Relaxed structures from a DFT study of an N vacancy near the interface of Si3N4 on the polar faces of Al0.25Ga0.75N

They can include metastable forms and reference structures, such as a clean host or a free molecule. Learned potentials proposed many of the starting structures, and made any amorphous part.

A periodic cell (Al20Ga55H21N145Si50, charge +1), relaxed in HSE06:
291
Lattice="11.4786 0 0 -0.4415 11.4701 0 -0.3003 -0.2072 23.7841" pbc="T T T"
H 7.308 10.312 0.025
N 10.198 1.202 0.478
N 0.04 6.633 0.536
N 9.175 4.411 0.681
N 6.993 1.981 0.813
N 3.833 2.716 0.834
N 0.751 3.525 0.838
N 6.09 5.028 0.769
N 10.563 9.682 0.837
N 4.307 11.075 0.771
N 8.307 7.373 0.927
N 5.246 8.042 0.925
N 2.123 8.901 0.856
N 1.637 0.416 0.969
N 3.1 5.808 0.982
N 7.474 10.42 1.014
Ga 8.746 2.5 1.244
Ga 10.141 7.858 1.338
Al 9.253 10.971 1.327
Ga 6.54 0.272 1.423
Ga 3.366 0.893 1.435
Al 0.405 1.681 1.357
Ga 5.688 3.193 1.4
Ga 10.952 4.875 1.397
Ga 7.835 5.574 1.446
Ga 1.785 7.052 1.38
Al 0.838 10.189 1.431
Ga 2.578 4.093 1.459
Al 4.766 6.269 1.462
Ga 3.902 9.33 1.5
Ga 6.99 8.631 1.551
N 9.228 10.935 3.249
N 0.356 1.758 3.277
N 8.793 2.518 3.26
N 10.962 4.849 3.316
N 10.1 7.84 3.304
N 0.857 10.075 3.342
N 6.529 0.201 3.377
N 3.495 0.954 3.385
N 5.662 3.323 3.364
N 2.574 4.052 3.409
N 7.827 5.548 3.374
N 4.829 6.329 3.387
N 1.727 7.112 3.382
N 3.899 9.319 3.429
N 6.95 8.612 3.463
Ga 1.687 0.448 3.91
Ga 10.098 1.243 3.942
Ga 6.999 2.011 3.923
Al 3.04 5.828 3.915
Ga 10.545 9.643 3.941
Ga 3.903 2.754 3.986
Ga 0.801 3.521 3.963
Ga 9.201 4.288 3.955
Al 6.091 5.055 3.981
Ga -0.038 6.61 4.002
Ga 8.331 7.34 3.982
Al 5.218 8.079 4.021
Al 2.139 8.853 4
Ga 7.453 10.431 3.975
Ga 4.346 11.143 4.034
N 1.693 0.459 5.892
N 10.097 1.226 5.899
N 6.989 1.954 5.903
N 3.895 2.748 5.932
N 0.772 3.544 5.923
N 9.247 4.304 5.917
N 6.113 5.042 5.875
N 2.996 5.842 5.85
N 8.333 7.358 5.928
N 5.199 8.127 5.909
N 2.165 8.851 5.905
N 10.531 9.639 5.904
N 7.422 10.446 5.937
N -0.042 6.564 5.964
N 4.369 11.128 5.99
Al 6.548 0.21 6.528
Ga 8.76 2.496 6.508
Ga 5.669 3.252 6.526
Ga 2.568 4.048 6.514
Al 10.983 4.799 6.523
Ga 7.874 5.565 6.511
Ga 4.769 6.316 6.509
Al 1.72 7.094 6.487
Ga 6.982 8.635 6.518
Al 3.895 9.364 6.52
Ga 0.832 10.145 6.542
Ga 9.211 10.917 6.54
Ga 3.453 0.962 6.557
Ga 0.386 1.736 6.551
Ga 10.095 7.868 6.56
N 6.54 0.209 8.439
N 10.993 4.788 8.426
N 1.721 7.095 8.384
N 3.923 9.325 8.415
N 3.425 0.996 8.525
N 0.418 1.697 8.528
N 8.757 2.502 8.457
N 5.633 3.278 8.49
N 2.611 4.003 8.48
N 7.828 5.566 8.471
N 4.821 6.309 8.474
N 10.07 7.9 8.54
N 6.954 8.612 8.489
N 0.843 10.186 8.523
N 9.212 10.916 8.497
Ga 9.204 4.303 9.016
Al 6.095 5.025 9.041
Ga -0.037 6.596 9.013
Al 5.212 8.08 9.018
Ga 10.09 1.236 9.102
Ga 6.98 1.994 9.085
Al 3.898 2.753 9.095
Ga 0.848 3.508 9.123
Ga 3.017 5.807 9.079
Ga 8.289 7.349 9.128
Ga 2.154 8.857 9.103
Ga 7.432 10.412 9.078
Ga 4.312 11.131 9.057
Al 1.72 0.451 9.16
Ga 10.559 9.705 9.182
N 9.194 4.334 10.945
N 6.121 4.994 10.936
N -0.015 6.641 10.945
N 5.215 8.067 10.908
N 10.067 1.296 11.047
N 3.906 2.764 10.998
N 2.961 5.833 11.03
N 7.45 10.376 11.046
N 4.273 11.039 11.001
N 1.693 0.453 11.086
N 7.043 1.968 11.059
N 0.819 3.495 11.123
N 2.184 8.803 11.075
N 10.563 9.776 11.208
Ga 10.976 4.857 11.524
Ga 6.983 8.563 11.521
Ga 6.469 0.151 11.592
Al 0.354 1.706 11.644
Al 8.785 2.577 11.567
Ga 5.668 3.209 11.635
Ga 7.838 5.597 11.556
Ga 4.772 6.257 11.555
Ga 10.246 7.953 11.637
Al 3.933 9.263 11.597
Ga 3.485 0.966 11.7
Al 1.691 7.069 11.675
Ga 2.605 4.048 11.783
Ga 9.127 11.041 11.775
Ga 0.982 10.138 11.876
H 0.234 1.497 13.22
H 3.714 1.116 13.282
N 6.104 0.02 13.423
N 8.949 2.95 13.367
N 10.809 5.2 13.443
N 8.102 5.781 13.439
N 5.018 6.092 13.445
N 6.988 8.249 13.395
N 1.388 7.165 13.538
N 9.989 7.809 13.476
N 4.062 8.685 13.54
N 5.571 3.135 13.725
N 2.946 4.283 13.654
N 9.029 0.008 13.801
N 1.577 9.838 13.81
H 6.54 3.387 13.946
H -0.011 4.531 13.876
Si 9.167 4.567 13.906
H 4.274 9.615 13.936
Si 8.394 7.414 13.995
Si 5.485 7.604 14.024
Si -0.204 6.827 14.119
Si 4.546 4.646 14.216
H 0.453 2.649 14.305
Si 2.386 8.353 14.312
H 9.329 10.993 14.361
Si 5.61 1.351 14.454
Si 6.964 11.205 14.489
Si 8.848 1.736 14.561
N 0.552 3.399 14.997
N 7.269 1.399 15.139
Si 2.173 3.909 15.125
Si 0.901 10.613 15.109
N 1.53 0.813 15.375
N 10.676 10.659 15.523
N 9.202 4.333 15.572
N 3.372 2.749 15.7
N 5.694 7.666 15.73
N 8.461 7.857 15.693
N 4.664 0.479 15.763
N 10.104 1.848 15.756
N 6.595 10.184 15.777
N 4.699 4.842 15.942
N -0.393 6.794 15.857
Si 10.614 3.469 16.017
N 2.811 8.05 15.993
Si -0.094 0.816 16.135
Si 3.027 1.19 16.142
H 9.033 5.114 16.19
N 1.941 5.261 16.247
Si 7.035 8.597 16.289
Si 9.8 7.588 16.745
Si 4.376 7.935 16.734
N 1.283 10.02 16.739
Si 4.532 3.352 16.842
Si 5.272 10.873 16.774
H 6.417 2.068 16.929
Si 0.487 5.755 17.006
Si 3.435 5.402 17.053
Si -0.367 10.205 17.146
Si 2.51 9.165 17.443
N 4.243 9.58 17.362
N 11.058 4.224 17.457
N 5.685 2.367 17.577
H 6.809 6.055 17.692
N 2.592 1.367 17.784
N 10.291 8.921 17.778
N -0.145 0.32 17.853
N 9.397 6.436 17.933
N 4.055 6.712 17.94
N 6.839 0.127 18.026
N 7.081 8.774 17.999
N 3.491 4.014 18.054
H 2.039 0.629 18.192
N 0.598 6.757 18.43
H 8.73 2.152 18.556
Si 7.928 5.998 18.649
Si 7.365 10.37 18.728
Si 2.676 2.738 18.798
Si 10.06 3.896 18.905
Si 5.897 1.289 19.01
N 9.654 2.216 18.971
N 8.356 4.437 19.198
Si 10.565 6.52 19.223
N 2.11 8.851 19.176
Si 10.365 0.691 19.275
N 8.975 10.68 19.345
Si 10.104 9.303 19.482
Si 6.5 8.131 19.567
Si 4.273 6.286 19.668
N 4.979 -0.06 19.807
N 1.304 3.037 19.826
Si 1.6 7.273 19.782
N 10.934 4.986 19.925
N 3.824 2.297 19.972
N 5.421 4.913 20.025
N 2.561 5.869 20.116
N 7.496 6.867 20.097
N 4.892 7.933 20.112
N 6.4 2.492 20.223
N 9.891 7.78 20.163
N 6.64 9.759 20.166
Si 7.105 4.063 20.296
N 2.139 0.327 20.355
N -0.027 9.896 20.424
Si 1.719 10.07 20.418
Si 1.127 4.665 20.468
Si 4.896 3.373 20.614
Si 4.782 9.746 20.65
Si 3.772 0.736 20.654
Si 1.128 1.605 20.907
H -0.385 10.706 20.944
N 10.989 0.94 20.996
Si 8.69 7.378 21.319
H 0.145 8.226 21.343
N 0.692 7.367 21.393
N 3.139 9.894 21.513
Si 7.261 10.094 21.767
N 8.375 0.278 22.019
N 7.346 4.329 22.035
N 0.772 4.832 22.181
N 9.544 6.033 22.211
N 8.198 8.745 22.175
H 7.567 0.831 22.324
N 4.066 0.943 22.332
N 4.508 3.646 22.269
N 5.53 10.151 22.251
Si 9.811 1.256 22.377
N 1.666 2.3 22.396
N 10.107 3.036 22.385
H 5.461 6.142 22.398
Si -0.169 6.242 22.492
Si 8.957 4.408 22.69
Si 5.762 4.753 22.796
Si 4.051 10.829 22.803
Si 3.421 2.414 22.896
Si 0.367 3.352 22.897
H 1.89 8.684 23.62
H 10.215 9.459 23.599
H 7.953 7.328 23.701
H 4.976 7.884 23.689

A periodic cell (Al20Ga55H21N145Si50, net moment 1 μB), relaxed in HSE06:
291
Lattice="11.4786 0 0 -0.4415 11.4701 0 -0.3003 -0.2072 23.7841" pbc="T T T"
H 7.31 10.305 0.022
N 10.197 1.197 0.475
N 0.038 6.629 0.534
N 9.173 4.407 0.677
N 6.99 1.974 0.803
N 3.83 2.711 0.831
N 0.75 3.52 0.835
N 6.088 5.023 0.766
N 10.561 9.677 0.835
N 4.304 11.07 0.768
N 8.304 7.368 0.922
N 5.242 8.037 0.92
N 2.12 8.896 0.855
N 1.634 0.41 0.962
N 3.096 5.804 0.968
N 7.473 10.414 1.01
Ga 8.743 2.494 1.243
Ga 10.138 7.853 1.34
Al 9.252 10.965 1.329
Ga 6.538 0.266 1.423
Ga 3.361 0.888 1.435
Al 0.404 1.675 1.357
Ga 5.686 3.186 1.397
Ga 10.951 4.87 1.396
Ga 7.832 5.569 1.444
Ga 1.783 7.047 1.382
Al 0.835 10.184 1.433
Ga 2.577 4.091 1.459
Al 4.761 6.265 1.459
Ga 3.899 9.325 1.501
Ga 6.986 8.626 1.55
N 9.226 10.926 3.248
N 0.355 1.751 3.274
N 8.791 2.508 3.252
N 10.961 4.844 3.311
N 10.096 7.834 3.3
N 0.854 10.068 3.341
N 6.526 0.193 3.373
N 3.491 0.946 3.382
N 5.658 3.313 3.356
N 2.571 4.049 3.406
N 7.822 5.539 3.368
N 4.822 6.324 3.38
N 1.724 7.107 3.38
N 3.895 9.313 3.427
N 6.946 8.604 3.457
Ga 1.683 0.44 3.919
Ga 10.096 1.234 3.944
Ga 6.995 2.003 3.924
Al 3.035 5.824 3.924
Ga 3.898 2.747 3.987
Ga 0.798 3.516 3.966
Ga 9.2 4.279 3.951
Al 6.083 5.047 3.975
Ga -0.043 6.605 4.007
Ga 8.326 7.333 3.984
Al 5.216 8.072 4.025
Al 2.135 8.847 4.006
Ga 10.542 9.633 3.95
Ga 7.45 10.422 3.982
Ga 4.342 11.135 4.037
N 1.687 0.449 5.894
N 10.095 1.216 5.896
N 6.984 1.944 5.896
N 3.886 2.74 5.927
N 0.768 3.539 5.921
N 9.249 4.29 5.901
N 6.097 5.031 5.859
N 2.988 5.838 5.853
N 8.326 7.343 5.919
N 5.197 8.121 5.908
N 2.162 8.844 5.907
N 10.527 9.625 5.908
N 7.421 10.433 5.938
N -0.049 6.56 5.962
N 4.365 11.119 5.988
Al 6.546 0.199 6.532
Ga 8.757 2.487 6.508
Ga 5.662 3.243 6.526
Ga 2.564 4.044 6.521
Al 10.978 4.796 6.528
Ga 7.865 5.545 6.498
Ga 4.765 6.31 6.516
Al 1.71 7.089 6.5
Ga 6.984 8.618 6.537
Al 3.894 9.354 6.53
Ga 3.448 0.953 6.562
Ga 0.382 1.73 6.558
Ga 10.077 7.855 6.585
Ga 0.826 10.135 6.557
Ga 9.21 10.906 6.551
N 6.539 0.199 8.435
N 8.753 2.485 8.448
N 10.988 4.79 8.424
N 7.808 5.514 8.426
N 1.707 7.095 8.391
N 3.925 9.317 8.421
N 3.421 0.988 8.523
N 0.417 1.697 8.528
N 5.62 3.259 8.48
N 2.606 4.003 8.482
N 4.814 6.305 8.474
N 6.959 8.597 8.495
N 0.838 10.18 8.53
N 9.215 10.909 8.5
N 10.035 7.886 8.551
Ga 9.195 4.292 9.011
Al 6.081 5.006 9.04
Ga -0.06 6.607 9.044
Al 5.223 8.074 9.04
Ga 10.088 1.231 9.107
Ga 6.976 1.986 9.086
Al 3.888 2.747 9.1
Ga 0.839 3.514 9.13
Ga 3.008 5.812 9.091
Ga 2.154 8.855 9.117
Ga 7.435 10.4 9.085
Ga 4.312 11.125 9.064
Al 1.716 0.449 9.17
Ga 8.249 7.285 9.199
Ga 10.55 9.688 9.215
N 9.189 4.331 10.934
N 6.073 4.955 10.929
N 5.256 8.076 10.925
N 10.069 1.319 11.046
N 3.889 2.762 10.999
N 2.95 5.853 11.037
N -0.053 6.689 10.966
N 7.453 10.407 11.043
N 4.275 11.044 11.004
N 1.708 0.481 11.092
N 7.036 1.971 11.057
N 0.811 3.519 11.124
N 2.2 8.816 11.083
N 10.62 9.847 11.231
Ga 10.959 4.896 11.513
Ga 7.812 5.65 11.463
Ga 4.779 6.264 11.55
Ga 7.095 8.552 11.521
Ga 6.476 0.152 11.59
Al 0.355 1.726 11.642
Al 8.779 2.592 11.561
Ga 5.654 3.204 11.63
Ga 10.088 8.029 11.631
Al 3.959 9.26 11.599
Ga 3.49 0.972 11.701
Al 1.66 7.092 11.676
Ga 2.598 4.066 11.778
Ga 9.145 11.053 11.761
Ga 0.99 10.154 11.879
H 0.236 1.522 13.22
H 3.755 1.128 13.289
N 6.103 0.016 13.423
N 8.94 2.96 13.365
N 10.811 5.216 13.438
N 8.118 5.81 13.383
N 5.023 6.097 13.446
N 7 8.268 13.411
N 1.405 7.169 13.549
N 10.02 7.85 13.519
N 4.072 8.689 13.547
N 5.569 3.135 13.727
N 2.95 4.284 13.656
N 9.026 0.023 13.803
N 1.598 9.85 13.821
H 6.541 3.384 13.935
H -0.008 4.547 13.861
Si 9.16 4.589 13.874
H 4.288 9.62 13.936
Si 8.418 7.428 13.982
Si 5.5 7.61 14.017
Si -0.197 6.848 14.113
Si 4.551 4.651 14.21
H 0.449 2.664 14.294
Si 2.397 8.359 14.31
Si 5.6 1.349 14.44
H 9.326 11.005 14.355
Si 6.964 11.207 14.486
Si 8.839 1.745 14.554
N 0.552 3.404 14.998
N 7.26 1.402 15.138
Si 2.174 3.912 15.121
Si 0.905 10.617 15.11
N 1.528 0.819 15.378
N 9.198 4.353 15.549
N 10.678 10.667 15.525
N 3.37 2.751 15.705
N 5.695 7.667 15.731
N 8.462 7.847 15.7
N 4.661 0.478 15.765
N 10.096 1.859 15.755
N 6.599 10.187 15.781
N 4.702 4.841 15.942
N -0.382 6.793 15.863
Si 10.604 3.484 16
N 2.813 8.054 16
Si -0.099 0.826 16.129
Si 3.027 1.19 16.141
H 9.033 5.137 16.163
N 1.945 5.257 16.254
Si 7.039 8.594 16.282
Si 9.807 7.587 16.739
Si 4.38 7.937 16.734
N 1.286 10.031 16.747
Si 4.534 3.352 16.838
Si 5.273 10.874 16.769
H 6.41 2.059 16.919
Si 0.488 5.755 17.003
Si 3.441 5.402 17.051
Si -0.366 10.212 17.144
Si 2.513 9.167 17.439
N 4.248 9.582 17.369
N 11.049 4.225 17.451
N 5.688 2.366 17.575
H 6.809 6.059 17.691
N 2.595 1.365 17.787
N 10.298 8.923 17.777
N -0.149 0.327 17.852
N 9.4 6.441 17.936
N 4.061 6.711 17.942
N 6.843 0.128 18.026
N 7.081 8.774 17.998
N 3.499 4.015 18.058
H 2.036 0.63 18.189
N 0.601 6.752 18.436
H 8.74 2.148 18.525
Si 7.93 6.002 18.644
Si 7.367 10.368 18.724
Si 2.677 2.739 18.795
Si 10.057 3.897 18.896
Si 5.903 1.288 19.005
N 9.647 2.216 18.975
N 8.353 4.439 19.194
Si 10.566 6.519 19.222
N 2.112 8.85 19.177
Si 10.363 0.693 19.271
N 8.976 10.679 19.346
Si 10.107 9.303 19.478
Si 6.501 8.131 19.562
Si 4.273 6.287 19.665
N 4.981 -0.057 19.807
N 1.302 3.037 19.821
Si 1.602 7.271 19.782
N 10.93 4.982 19.923
N 3.815 2.301 19.98
N 5.421 4.913 20.028
N 2.562 5.868 20.119
N 7.497 6.868 20.095
N 4.894 7.933 20.114
N 6.397 2.493 20.221
N 9.895 7.781 20.164
N 6.64 9.759 20.164
Si 7.103 4.065 20.291
N 2.139 0.325 20.355
N -0.025 9.895 20.425
Si 1.72 10.068 20.415
Si 1.123 4.664 20.464
Si 4.895 3.374 20.612
Si 4.784 9.747 20.646
Si 3.772 0.737 20.652
Si 1.128 1.605 20.901
H -0.383 10.706 20.943
N 10.989 0.94 20.994
Si 8.691 7.378 21.315
H 0.146 8.223 21.345
N 0.693 7.365 21.396
N 3.141 9.893 21.511
Si 7.261 10.094 21.764
N 8.374 0.277 22.017
N 7.346 4.327 22.032
N 0.77 4.83 22.178
N 9.543 6.031 22.209
N 8.197 8.744 22.173
N 5.531 10.151 22.249
H 7.569 0.826 22.334
N 4.066 0.941 22.331
N 4.508 3.644 22.268
Si 9.811 1.254 22.376
N 1.666 2.298 22.392
N 10.107 3.034 22.383
H 5.461 6.139 22.397
Si -0.17 6.24 22.492
Si 8.956 4.406 22.688
Si 5.761 4.749 22.794
Si 4.051 10.827 22.802
Si 3.42 2.412 22.894
Si 0.367 3.35 22.894
H 1.886 8.678 23.619
H 10.214 9.454 23.597
H 7.951 7.323 23.697
H 4.973 7.881 23.685

A periodic cell (Al20Ga55H21N145Si50, charge -1), relaxed in HSE06:
291
Lattice="11.4786 0 0 -0.4415 11.4701 0 -0.3003 -0.2072 23.7841" pbc="T T T"
H 7.319 10.294 0.018
N 10.198 1.189 0.471
N 0.037 6.624 0.532
N 9.172 4.4 0.673
N 6.989 1.963 0.789
N 3.826 2.704 0.828
N 0.75 3.513 0.831
N 6.086 5.016 0.763
N 10.563 9.669 0.833
N 4.302 11.063 0.767
N 8.304 7.362 0.916
N 5.241 8.032 0.912
N 2.12 8.889 0.854
N 1.633 0.401 0.955
N 3.094 5.798 0.952
N 7.475 10.406 1.007
Ga 8.741 2.483 1.239
Ga 10.138 7.847 1.34
Al 9.254 10.956 1.331
Ga 6.539 0.257 1.422
Ga 3.36 0.881 1.436
Al 0.406 1.668 1.356
Ga 5.685 3.175 1.39
Ga 10.952 4.864 1.393
Ga 7.831 5.562 1.441
Ga 1.783 7.04 1.385
Al 0.836 10.177 1.436
Ga 2.578 4.087 1.459
Al 4.756 6.259 1.454
Ga 6.986 8.618 1.547
Ga 3.899 9.317 1.502
N 8.792 2.492 3.24
N 9.228 10.914 3.246
N 0.358 1.742 3.27
N 5.657 3.298 3.342
N 10.966 4.837 3.302
N 10.098 7.824 3.294
N 0.856 10.058 3.341
N 6.527 0.181 3.368
N 3.491 0.936 3.38
N 2.573 4.043 3.402
N 7.821 5.527 3.359
N 4.817 6.318 3.369
N 1.725 7.099 3.378
N 6.946 8.594 3.45
N 3.896 9.303 3.425
Ga 1.684 0.43 3.928
Ga 10.099 1.222 3.944
Ga 6.996 1.992 3.923
Ga 9.206 4.264 3.938
Al 3.035 5.818 3.933
Ga 3.898 2.738 3.987
Ga 0.801 3.508 3.968
Al 6.076 5.036 3.961
Ga -0.043 6.597 4.011
Ga 8.327 7.323 3.982
Al 5.218 8.063 4.027
Al 2.138 8.838 4.013
Ga 10.543 9.621 3.958
Ga 7.452 10.409 3.988
Ga 4.343 11.125 4.042
N 6.078 5.014 5.832
N 1.689 0.436 5.896
N 10.101 1.199 5.889
N 6.986 1.931 5.887
N 3.884 2.728 5.922
N 0.774 3.529 5.918
N 9.263 4.265 5.872
N 2.987 5.833 5.855
N 8.326 7.322 5.906
N 5.204 8.111 5.905
N 2.168 8.834 5.912
N 10.529 9.608 5.91
N 7.425 10.418 5.937
N -0.048 6.552 5.959
N 4.368 11.107 5.987
Al 6.551 0.185 6.536
Ga 8.761 2.472 6.503
Ga 5.662 3.232 6.525
Ga 2.568 4.037 6.529
Al 10.98 4.788 6.527
Ga 7.861 5.508 6.458
Ga 4.77 6.304 6.524
Al 1.707 7.08 6.514
Al 3.904 9.339 6.545
Ga 3.45 0.942 6.569
Ga 0.385 1.722 6.563
Ga 10.067 7.838 6.603
Ga 6.995 8.597 6.557
Ga 0.826 10.121 6.57
Ga 9.214 10.892 6.56
N 7.792 5.421 8.34
N 6.543 0.187 8.43
N 8.759 2.455 8.435
N 10.992 4.787 8.416
N 1.703 7.09 8.402
N 3.943 9.303 8.433
N 3.422 0.978 8.523
N 0.424 1.694 8.528
N 5.611 3.236 8.471
N 2.611 4.002 8.484
N 4.822 6.303 8.476
N 6.987 8.571 8.502
N 0.842 10.17 8.537
N 9.225 10.897 8.502
N 10.017 7.869 8.554
Ga 9.197 4.267 8.994
Al 6.084 4.985 9.029
Ga 10.095 1.219 9.111
Ga 6.979 1.975 9.085
Al 3.887 2.739 9.105
Ga 0.84 3.519 9.134
Ga 3.015 5.815 9.103
Ga -0.076 6.613 9.069
Al 5.262 8.067 9.076
Ga 2.166 8.848 9.129
Ga 7.442 10.381 9.097
Ga 4.32 11.117 9.071
Al 1.718 0.443 9.178
Ga 8.227 7.168 9.235
Ga 10.548 9.664 9.23
N 9.216 4.294 10.912
N 6.073 4.954 10.916
N 10.088 1.339 11.045
N 3.89 2.769 11.002
N 2.96 5.879 11.047
N -0.097 6.735 10.985
N 5.339 8.095 10.955
N 7.45 10.5 11.038
N 4.278 11.054 11.008
N 1.72 0.498 11.097
N 7.034 1.994 11.053
N 0.822 3.541 11.123
N 2.226 8.825 11.092
N 10.649 9.883 11.237
Ga 7.859 5.694 11.333
Ga 10.953 4.924 11.5
Ga 4.819 6.288 11.549
Ga 6.472 0.184 11.59
Al 0.368 1.748 11.639
Al 8.784 2.596 11.557
Ga 5.66 3.228 11.624
Ga 7.294 8.627 11.594
Al 4.003 9.254 11.602
Ga 3.499 0.983 11.702
Al 1.638 7.11 11.677
Ga 9.938 8.123 11.681
Ga 9.159 11.078 11.743
Ga 2.607 4.089 11.775
Ga 1.003 10.161 11.873
H 0.249 1.55 13.22
H 3.779 1.146 13.296
N 8.135 5.849 13.311
N 6.095 0.022 13.425
N 8.926 2.973 13.363
N 10.811 5.231 13.431
N 5.031 6.108 13.456
N 6.99 8.315 13.481
N 1.413 7.173 13.558
N 10.041 7.887 13.577
N 4.072 8.696 13.561
N 5.567 3.144 13.732
N 2.954 4.292 13.661
N 9.017 0.04 13.807
H -0.011 4.56 13.848
Si 9.146 4.617 13.838
N 1.601 9.861 13.83
H 6.541 3.388 13.935
H 4.287 9.631 13.941
Si 8.423 7.447 13.976
Si 5.502 7.624 14.029
Si -0.194 6.862 14.116
Si 4.556 4.663 14.209
H 0.442 2.681 14.286
Si 2.399 8.367 14.312
Si 5.589 1.355 14.434
H 9.317 11.02 14.351
Si 8.823 1.757 14.55
Si 6.956 11.208 14.486
N 0.548 3.414 14.999
N 7.247 1.407 15.143
Si 2.172 3.918 15.12
Si 0.896 10.625 15.112
N 1.519 0.828 15.383
N 9.187 4.381 15.522
N 10.669 10.679 15.529
N 3.363 2.753 15.71
N 8.454 7.829 15.717
N 4.653 0.48 15.77
N 10.083 1.875 15.755
N 5.681 7.664 15.751
N 6.593 10.192 15.79
N 4.701 4.842 15.948
N -0.375 6.789 15.875
Si 10.588 3.504 15.982
N 2.804 8.061 16.012
Si -0.111 0.841 16.127
Si 3.021 1.192 16.142
H 9.025 5.166 16.136
N 1.944 5.255 16.265
Si 7.033 8.591 16.276
Si 9.807 7.583 16.738
Si 4.37 7.943 16.745
Si 4.531 3.352 16.837
N 1.276 10.043 16.754
Si 5.267 10.876 16.769
H 6.4 2.053 16.913
Si 0.486 5.754 17.006
Si 3.441 5.401 17.056
Si -0.377 10.221 17.143
N 11.032 4.227 17.446
Si 2.504 9.175 17.438
N 4.24 9.589 17.381
N 5.685 2.365 17.576
H 6.804 6.066 17.692
N 2.592 1.364 17.791
N 10.297 8.926 17.78
N -0.161 0.336 17.854
N 9.399 6.445 17.945
N 6.843 0.131 18.032
N 4.052 6.711 17.952
N 7.076 8.776 17.999
N 3.5 4.014 18.065
H 2.026 0.63 18.188
N 0.6 6.747 18.446
H 8.741 2.146 18.502
Si 7.927 6.006 18.642
Si 7.363 10.366 18.723
Si 2.673 2.739 18.794
Si 10.047 3.898 18.89
Si 5.905 1.288 19.004
N 9.633 2.217 18.983
N 8.344 4.44 19.191
Si 10.563 6.518 19.226
N 2.106 8.849 19.18
Si 10.354 0.695 19.271
N 8.972 10.678 19.351
Si 10.105 9.303 19.477
Si 6.497 8.133 19.56
Si 4.267 6.287 19.668
N 4.978 -0.054 19.81
N 1.294 3.036 19.818
Si 1.599 7.27 19.785
N 10.922 4.977 19.924
N 3.802 2.304 19.99
N 5.417 4.915 20.033
N 2.559 5.867 20.127
N 7.493 6.869 20.097
N 4.892 7.933 20.119
N 6.389 2.494 20.22
N 9.894 7.782 20.169
N 6.635 9.76 20.164
Si 7.097 4.066 20.288
N 2.135 0.322 20.356
N -0.029 9.894 20.43
Si 1.715 10.066 20.416
Si 1.115 4.661 20.462
Si 4.888 3.374 20.612
Si 4.781 9.747 20.645
Si 3.768 0.737 20.652
Si 1.124 1.604 20.898
H -0.387 10.707 20.946
N 10.984 0.939 20.993
Si 8.687 7.379 21.315
H 0.142 8.221 21.349
N 0.691 7.364 21.402
N 3.137 9.891 21.512
Si 7.256 10.093 21.762
N 8.37 0.276 22.019
N 7.344 4.325 22.03
N 0.764 4.826 22.177
N 9.54 6.03 22.209
N 8.192 8.744 22.173
N 5.528 10.15 22.249
N 4.062 0.937 22.331
N 4.505 3.641 22.27
H 7.568 0.82 22.353
Si 9.809 1.25 22.376
N 1.663 2.296 22.389
N 10.104 3.03 22.382
H 5.46 6.136 22.398
Si -0.172 6.237 22.493
Si 8.954 4.403 22.686
Si 5.759 4.746 22.793
Si 4.048 10.824 22.802
Si 3.416 2.408 22.892
Si 0.364 3.345 22.893
H 1.885 8.671 23.618
H 10.218 9.449 23.595
H 7.952 7.317 23.692
H 4.97 7.878 23.678
